DFT results

transition-state theory on HSE06-D3(BJ)//r2SCAN+rVV10 gives the etch step (*O)3SiCl + HF(g) + H2O(g) → (*O)3SiF + HCl(g) + H2O(g) (HF replacing Cl, with H2O as the proton's relay) on α-cristobalite SiO2(101) with 4.9 single silanols per nm² (1.63 nm² cell) (remark: r2SCAN+rVV10 missed its lab check on barriers) a base-10 logarithm of the first-order rate constant in s⁻¹ for reaction of the adsorbed reactant at 25 °C of -8.6 and a base-10 logarithm of the first-order rate constant in s⁻¹ for reaction of the adsorbed reactant at 600 °C of 5.0.